Computed values

1. intermetallic LaAgMg5 in P4/mmm: r2SCAN+SOC E_form -0.06 eV atom⁻¹
2. Y4SbP2Se in P2/m: hybrid DFT (HSE06) E_form -1.82 eV atom⁻¹
3. indium gallium phosphide (In5GaP6) in C222: DFT (LDA) (remark: doubtful: it includes the strain energy of another functional's geometry) E_form -0.24 eV atom⁻¹
4. KIrS2 in P-3m1: mBEEF E_form -0.73 eV atom⁻¹